Calculated properties

Within PBE0, rhombohedral Ca$_{2}$BN$_{2}$I (No. 166) is found to have a theoretical lowest direct bandgap of 4.919 eV.

orthorhombic ordered Ge$_{0.5}$Si$_{0.5}$O$_{2}$ (No. 65) (-2% biaxial strain in the (001) plane) was studied in PET-MAD-S 1.6 (machine-learned potential), where its atomic volume equals 8.3 Å3/atom.

Within DFT-r2SCAN, monoclinic Na$_{3}$YP$_{2}$O$_{8}$ (No. 12) is found to have an average electron effective mass of 0.51 mₑ.

Within DD-r²SCANH, monoclinic In$_{2}$Si$_{2}$O$_{7}$ (No. 14) is found to have a theoretical lowest direct bandgap of 6.461 eV.

Ba4Tl3InBiAs3 (Cm, #8) was studied in DFT-PBEsol, where its mean separation ⟨d⟩ between arsenic and its 6 closest neighbors equals 3.079 Å and its mean separation ⟨d⟩ between bismuth and its 6 closest neighbors equals 3.232 Å.

tetragonal BaBiO$_{2}$I (No. 107) was studied in DFT-r2SCAN (remark: without LO-TO splitting), where its highest optical phonon frequency at Γ equals 399 cm-1.

Within r²SCAN+SOC, hexagonal Al$_{4}$Pt$_{2}$GaGe (No. 187) is found to have a density of electronic states g(E) within roughly 0.2 eV on either side of the Fermi level of 0.236 states/eV per atom.

Within DFT-PBEsol, MgCuO2 (P4/mmm) is found to have a minimum optical phonon frequency ω$_{min}$ at the Γ point (imaginary modes negative) of -215.1 cm-1.

tetragonal InAl$_{2}$NAs$_{2}$ (No. 119) (+3% biaxial strain in the (001) plane) was studied in MS2, where its strain energy per atom equals 13.74 meV/atom and its average of the two in-plane principal stresses (tension taken as positive) equals 3.895 GPa.

Ta3W2 (R-3m) was studied in DFT-HSE06, where its density of electronic states g(E) within roughly 0.2 eV on either side of the Fermi level equals 0.708 states/eV per atom.

tetragonal YAgAuIn (No. 119) was studied in HISS, where its density of electronic states g(E) within roughly 0.4 eV on either side of the Fermi level equals 0.286 states/eV per atom, its maximum phonon frequency at Γ (simulation cell) equals 175.6 cm-1 and its enthalpy of mixing ΔH$_{mix}$ from the Fm$\bar{3}$m end members YAg$_{2}$In and YAu$_{2}$In equals -17.98 meV/atom.

Within DFT-PBEsol, cubic ScPdNiIn (No. 216) is found to have a compression modulus of 135 GPa.

Mg2AgInSe4 (I-42m) (-0.75% biaxial strain in the (100) plane) was studied in DFT-HSE06 (remark: without LO-TO splitting), where its highest optical phonon frequency at Γ equals 279 cm-1.

Within DFT (LDA), tetragonal ZnMg$_{2}$ (No. 140) is found to have a density of electronic states g(E) within roughly 0.2 eV on either side of the Fermi level of 0.361 states/eV per atom.

SnGe2SiO8 (C2/m) was studied in DFT-PBEsol, where its theoretical band gap equals 1.85 eV.

orthorhombic ordered Sn$_{1.5}$Si$_{1.5}$Pb (No. 38) (at 2 GPa) was studied in DFT-PBEsol, where its density of electronic states g(E) within roughly 0.2 eV on either side of the Fermi level equals 0.144 states/eV per atom.

Y2LuFeO (P4/mmm) (at 15 GPa) was studied in DFT (LDA), where its density of electronic states g(E) within roughly 0.2 eV on either side of the Fermi level equals 1.071 states/eV per atom, its DOS spin polarization near E$_{F}$ equals -11.49 % and its maximum local spin moment equals 1.911 μB.

Within r²SCAN+rVV10, rhombohedral Ga$_{7}$N$_{2}$P$_{2}$As$_{3}$ (No. 160) is found to have a theoretical band gap of 0.00 eV.

tetragonal KAuO (No. 139) was studied in MACE-MPA-0 (machine-learned potential), where its atomic volume equals 23.5 Å3/atom.

Within r²SCAN+SOC, tetragonal Tl$_{2}$CaGeS$_{4}$ (No. 121) is found to have an atomic volume of 25.7 Å3/atom.

Within EV93, K2CdThTe2S2 (P2/m) is found to have a theoretical band gap of 1.41 eV.

Within AM05, hexagonal Zr$_{2}$CuZn$_{6}$ (No. 191) is found to have a theoretical band gap of 0.00 eV.

Within DFT-PBEsol, CsK2Rb2F5 (C2/m) (-1% uniaxial strain along [001]) is found to have a theoretical lowest direct bandgap of 5.786 eV.

Within SevenNet-l3i5 (machine-learned potential), trigonal TiSn$_{2}$O$_{6}$ (No. 162) (remark: without LO-TO splitting) is found to have a highest optical phonon frequency at Γ of 664 cm-1.